DFT-PBE run on RhRu (P3m1) finished: electronic DOS in a window of about ±0.2 eV centered on the Fermi energy = 1.079 states/eV per atom
DFT-PBEsol run on PtVSSe3 (P3m1), applied [1-100]–[0001] shear of +4.5% finished: net magnetization = 0.21 μ_B/atom
DFT-PBE run on Ag3CuIn8 (C222), -4.5% biaxial strain in the (001) plane (remark: doubtful) finished: electronic DOS in a window of about ±0.4 eV centered on the Fermi energy = 0.366 states/eV per atom, strain energy = 41.59 meV atom⁻¹
DFT-PBE run on AgW4Ta3 (Pm), at p = 15 GPa finished: electronic DOS in a window of about ±0.2 eV centered on the Fermi energy = 0.673 states/eV per atom
MACE-MPA-0 (machine-learned potential) run on VSc4N5 (R-3m) finished: C44 = 142.3 GPa, Poisson's ratio ν_H in the Hill approximation = 0.214, aggregate compressional wave velocity V_P = 9.466 km/s, polycrystalline transverse sound velocity = 5.711 km/s, elastic Debye temperature θ_D = 850.3 K
rev-vdW-DF2 run on MoWS2Se2 (P-6m2), (0001) in-plane biaxial strain of -1.2% finished: average volume per atom = 18.9 Å³/atom
DFT-PBEsol run on Ni12FeMn3 (P4/mmm), (001) in-plane biaxial strain of +4.5% finished: electronic DOS in a window of about ±0.4 eV centered on the Fermi energy = 0.974 states/eV per atom, spin polarization near E_F = -0.89 %, largest atomic spin magnetic moment = 3.038 Bohr magnetons
DFT-PBE run on ReSrH9 (P6_3/mmc) finished: lowest q = 0 optical phonon frequency ν_opt (minus sign if imaginary) = 50.65 1/cm, mean electronic dielectric constant ε_∞ = 3.915